Simulation summary

compound; space group; system; method; remark; result; observed
Fr5CuO2Po; No. 123; -; r²SCAN+D3(BJ)-ATM; -; theoretical Eg^dir 0.413 eV; -
Cu2AlGaSTe3; P1; -; GGA-PBEsol; -; formation energy from the elements -0.4 eV atom⁻¹; -
TiIr7; Fm-3m; +2% biaxial strain in the (001) plane; GFN1-xTB (tight binding); -; lowest Γ-point phonon frequency excluding acoustic modes (imaginary reported as negative) 70.25 1/cm; -
ScIn3AlN5; No. 160; +3% uniaxial strain along [1-100]; rev-vdW-DF2; -; theoretical Eg^dir 0.444 eV; -
Mg5Si; No. 189; -; GGA-PBEsol; -; mean atomic volume 21 Å³/atom; -
Ti2Al; No. 194; -; HSE; -; D(E) averaged from about 0.2 eV below to about 0.2 eV above EF 0.742 states/eV per atom; -
MgPO3; No. 148; -; r²SCAN; without LO-TO splitting; highest Γ-point phonon frequency 754 1/cm; -
CoPtB2; No. 38; -; PBEsol+SOC; -; theoretical bandgap 0.0 eV; -
ZrAgGa2; No. 123; at 1.5 GPa; GGA-PBEsol; -; lowest Γ-point phonon frequency excluding acoustic modes (imaginary reported as negative) 97.70 1/cm; -
AgHg2GaO4; I-42m; -; r²SCAN; -; mean atomic volume 15 Å³/atom; -
Zr4MoAl3; I4/mmm; -; HSE; doubtful: it includes the strain energy of another functional's geometry; formation energy from the elements -0.4 eV atom⁻¹; -
PtTe2; No. 164; +1% uniaxial strain along [11-20]; PET-OMat-S (machine-learned potential); without LO-TO splitting; highest Γ-point phonon frequency 170 1/cm; -
SrIr2As2; No. 139; -; rev-vdW-DF2; without LO-TO splitting; highest Γ-point phonon frequency 258 1/cm; -
Cs2Cd2F4BrCl; No. 107; -; SevenNet-0 (machine-learned potential); -; "elastic stiffness coefficient c44 7.99 GPa; Voigt-Reuss-Hill Poisson ratio ν_VRH 0.323; polycrystalline longitudinal sound velocity 3.033 km/s; vt (polycrystal) 1.550 km/s; Debye characteristic temperature from elastic data 171.5 K"; -
H4CrO2Br2; No. 12; -; GGA-PBEsol; doubtful; directionally averaged hole effective mass (harmonic mean) 3.034 m₀; -
rocksalt NaCl; -; +0.8% biaxial strain in the (110) plane; GGA-PBEsol; -; "lowest Γ-point phonon frequency excluding acoustic modes (imaginary reported as negative) 155.6 1/cm; mean electronic dielectric constant ε∞ 2.559; polarization-averaged long-wavelength refractive index 1.600"; unstrained NaCl (Fm-3m): electronic permittivity 2.33 (290 K), refractive index 1.5443 (visible light)
AuCu4Pd; No. 216; -; r²SCAN; -; mean atomic volume 13 Å³/atom; -
BaBi2ZrO6; No. 148; at 3 GPa; HISS+SOC; -; theoretical Eg^dir 4.098 eV; -
Y3Zn; No. 123; -; LDA; -; lowest Γ-point phonon frequency excluding acoustic modes (imaginary reported as negative) 100.5 1/cm; -
BiSbTe; C2/m; at 1 GPa; rMGGAC; -; D(E) averaged from about 0.2 eV below to about 0.2 eV above EF 0.077 states/eV per atom; -
MnZn5; No. 65; -; HSE; -; magnetic moment per atom 0.7 μB per atom; -
Rb2SnHg2Te4; No. 12; -; PET-OMAD-S (machine-learned potential); -; mean atomic volume 35 Å³/atom; -
Ga2Al3As3Sb2; No. 44; -1.5% biaxial strain in the (001) plane; HSE; -; lowest Γ-point phonon frequency excluding acoustic modes (imaginary reported as negative) 53.92 1/cm; -
Sr6PbO8; No. 225; -; GGA-PBEsol; -; "Voigt-Reuss-Hill Poisson ratio ν_VRH 0.256; polycrystalline longitudinal sound velocity 5.304 km/s; vt (polycrystal) 3.037 km/s; Debye characteristic temperature from elastic data 387.7 K"; -